Q: What does DFT (PBEsol) give for rhombohedral PbCN2 (R-3m) (on the lattice of CaCN2)?
A: The mean nearest-neighbour (NN) spacing is 1.531 Å and the mean Pb-site bond distance (CN = 6) is 2.451 Å.

Q: What does PET-OMat-S (machine-learned potential) give for Y2ScAlN4 (R-3m)?
A: The softest optical mode frequency at q = 0 (negative if unstable) is 97.85 cm-1, the orientation-averaged phonon thermal conductivity at 300 K is 4.653 W m⁻¹ K⁻¹, the κ_ph(300 K) perpendicular to the c axis is 5.002 W m⁻¹ K⁻¹, the κ_ph ∥ c at 300 K is 3.956 W m⁻¹ K⁻¹ and the κ_l,avg (300 K, no isotope scattering) is 4.654 W m⁻¹ K⁻¹.